DFT results

- tetragonal rutile SnO2, S at the O position (S_O), charge +1, spin 1/2, about C2v symmetry, nucleus: Sn with 6 O at 2.06 to 2.10 Å, 3.75 Å from the atom with the most spin, mean of 2 alike: r2SCAN on HSE06 geometries (remark: this charge is never the stable one; the isotropic part lacks core polarization) isotropic ¹¹⁹Sn hyperfine coupling constant A_iso 22.4 MHz, axial component b of the tin-119 hyperfine tensor (A∥ = A_iso + 2b) -0.29 MHz